Calculations on an O atom (bonded to 3 In and 1 Ga; 3.43 Å from the defect) at interstitial H (charge +1; as a hydroxyl; nearest metals Zn at 2.4 Å, Zn at 2.5 Å, Zn at 2.6 Å, Ga at 2.6 Å and In at 2.6 Å) in amorphous phase of InGaZnO4 (270 K/ps quench) with LAK on r2SCAN geometries (remark: such values missed their lab check; a learned potential made the glass) yield an oxygen-17 quadrupolar coupling C_Q of 1.46 MHz.
With HSE06 on r2SCAN geometries, we obtain for an O atom (bonded to 2 Ga and 1 Zn; 2.93 Å from the defect) at interstitial H (charge -1; as H on metal; nearest metals Ga at 1.5 Å, Ga at 2.7 Å, In at 2.8 Å, Ga at 3.0 Å and Ga at 3.0 Å) in a-In–Ga–Zn–O with cation ratio In:Ga:Zn = 1:2:1 (remark: such values missed their lab check; a learned potential made the glass; usually not the lowest form at this charge; includes a lasting rearrangement of the glass) an oxygen-17 quadrupolar coupling C_Q of 5.43 MHz.
With r2SCAN, we obtain for an O atom (bonded to 3 In and 1 Zn; 2.89 Å from the defect) at an O vacancy holding two H (charge +2; as one H on metal and a hydroxyl; the missing O was bonded to 3 In and 1 Ga; nearest metals Ga at 1.7 Å, In at 2.3 Å, In at 2.6 Å, In at 2.9 Å and In at 3.3 Å) in a-In–Ga–Zn–O with cation ratio In:Ga:Zn = 3:1:1 (remark: such values missed their lab check; a learned potential made the glass) an oxygen-17 quadrupolar coupling C_Q of 2.12 MHz and an electric-field-gradient (EFG) asymmetry η of 0.11.